| Compound | Symmetry | Theory | Result |
|---|---|---|---|
| Cs2K2TeO5 | P42/mnm | DFT (r2SCAN) | hydrostatic pressure coefficient of the energy gap 87.3 meV/GPa; computed hydrostatic deformation potential of the gap (dE_g/dlnV) -3.45 eV; computed V(∂E_g^dir/∂V) -3.49 eV; bulk modulus −V(∂P/∂V) 39.5 GPa |
| FeGa2SeS3 | P1 | DFT (r2SCAN) | hydrostatic pressure coefficient of the energy gap -12.7 meV/GPa; computed hydrostatic deformation potential of the gap (dE_g/dlnV) 0.59 eV; computed V(∂E_g^dir/∂V) 0.41 eV; volume dependence of the magnetic moment, ∂ln m/∂ln V 0.07; bulk modulus −V(∂P/∂V) 46.1 GPa |
| LiBr·H2O | Cmcm, No. 63 | DFT (r2SCAN) | hydrostatic pressure coefficient of the energy gap 142 meV/GPa; computed hydrostatic deformation potential of the gap (dE_g/dlnV) -3.64 eV; computed V(∂E_g^dir/∂V) -3.84 eV; bulk modulus −V(∂P/∂V) 25.6 GPa |
| C12H13NO2 | P21, No. 4 | r2SCAN+rVV10 | hydrostatic pressure coefficient of the energy gap -214 meV/GPa; computed hydrostatic deformation potential of the gap (dE_g/dlnV) 2.08 eV; computed V(∂E_g^dir/∂V) 2.06 eV; bulk modulus −V(∂P/∂V) 9.7 GPa |
| CsSr2Cl5 | Immm | r2SCAN+rVV10 | hydrostatic pressure coefficient of the energy gap -105 meV/GPa; computed hydrostatic deformation potential of the gap (dE_g/dlnV) 2.71 eV; computed V(∂E_g^dir/∂V) 2.60 eV; bulk modulus −V(∂P/∂V) 25.8 GPa |
| In2GaAlTe4 | C2 | r2SCAN+rVV10 | hydrostatic pressure coefficient of the energy gap -205 meV/GPa; computed hydrostatic deformation potential of the gap (dE_g/dlnV) 4.62 eV; computed V(∂E_g^dir/∂V) 4.68 eV; bulk modulus −V(∂P/∂V) 22.6 GPa |
| C2HN3PbS | Pbca, No. 61 | r2SCAN+rVV10 | hydrostatic pressure coefficient of the energy gap -149 meV/GPa; computed hydrostatic deformation potential of the gap (dE_g/dlnV) 2.67 eV; computed V(∂E_g^dir/∂V) 2.71 eV; bulk modulus −V(∂P/∂V) 17.9 GPa |
| Cs4SrSn3Se9 | R3 | r2SCAN+rVV10 | hydrostatic pressure coefficient of the energy gap 41.3 meV/GPa; computed hydrostatic deformation potential of the gap (dE_g/dlnV) -0.83 eV; computed V(∂E_g^dir/∂V) -0.84 eV; bulk modulus −V(∂P/∂V) 20.0 GPa |
| Y2Ag2Te3S | Cm, No. 8 | r2SCAN+rVV10 | hydrostatic pressure coefficient of the energy gap -20.7 meV/GPa; computed hydrostatic deformation potential of the gap (dE_g/dlnV) 1.10 eV; computed V(∂E_g^dir/∂V) 1.10 eV; bulk modulus −V(∂P/∂V) 53.2 GPa |
| C10H10AgBF4N4S | P21212, No. 18 | r2SCAN+rVV10 | hydrostatic pressure coefficient of the energy gap -31.1 meV/GPa; computed hydrostatic deformation potential of the gap (dE_g/dlnV) 0.54 eV; computed V(∂E_g^dir/∂V) 0.49 eV; bulk modulus −V(∂P/∂V) 17.3 GPa |
| Ba2Mn(PO4)2 | P21/c, No. 14 | r2SCAN+U | hydrostatic pressure coefficient of the energy gap 35.6 meV/GPa; computed hydrostatic deformation potential of the gap (dE_g/dlnV) -2.43 eV; computed V(∂E_g^dir/∂V) -2.39 eV; volume dependence of the magnetic moment, ∂ln m/∂ln V 0.02; bulk modulus −V(∂P/∂V) 68.3 GPa |
| Sr5P4 | Cmce, No. 64 | r2SCAN+rVV10 | hydrostatic pressure coefficient of the energy gap -44.5 meV/GPa; computed hydrostatic deformation potential of the gap (dE_g/dlnV) 2.10 eV; computed V(∂E_g^dir/∂V) 1.22 eV; bulk modulus −V(∂P/∂V) 47.3 GPa |
| Ba4AsPO | Cmcm, No. 63 | r2SCAN+rVV10 | hydrostatic pressure coefficient of the energy gap -35.1 meV/GPa; computed hydrostatic deformation potential of the gap (dE_g/dlnV) 1.57 eV; computed V(∂E_g^dir/∂V) 1.57 eV; bulk modulus −V(∂P/∂V) 44.7 GPa |
| BaNbO3 | P63/mmc, No. 194 | DFT (r2SCAN) | hydrostatic pressure coefficient of the energy gap -17.7 meV/GPa; computed hydrostatic deformation potential of the gap (dE_g/dlnV) 2.30 eV; computed V(∂E_g^dir/∂V) 2.30 eV; bulk modulus −V(∂P/∂V) 130 GPa |
| LiYbW2O8 | P2/c | DFT (r2SCAN) | hydrostatic pressure coefficient of the energy gap 17.8 meV/GPa; computed hydrostatic deformation potential of the gap (dE_g/dlnV) -1.71 eV; computed V(∂E_g^dir/∂V) -1.71 eV; volume dependence of the magnetic moment, ∂ln m/∂ln V -0.03; bulk modulus −V(∂P/∂V) 96.0 GPa |
| rhombohedral chromium sesquisulfide | R-3, No. 148 | DFT (r2SCAN) | hydrostatic pressure coefficient of the energy gap -5.8 meV/GPa; computed hydrostatic deformation potential of the gap (dE_g/dlnV) 0.43 eV; computed V(∂E_g^dir/∂V) 0.02 eV; volume dependence of the magnetic moment, ∂ln m/∂ln V 0.41; bulk modulus −V(∂P/∂V) 73.0 GPa |